binary-encounter-Bethe (BEB) theory on G0W0 levels//ωB97X-D3(BJ) predicts that gaseous Mo(tBu)Cl5 (name: (tert-butyl)pentachloromolybdenum) (remark: not checked against measurements) has a Maxwellian electron-impact ionization rate coefficient at T_e = 2 eV of 8.5e-16 m³/s, a Maxwellian electron-impact ionization rate coefficient at T_e = 3 eV of 7.3e-15 m³/s, a Maxwellian electron-impact ionization rate coefficient at T_e = 5 eV of 4.9e-14 m³/s and a Maxwellian electron-impact ionization rate coefficient at T_e = 10 eV of 2.5e-13 m³/s.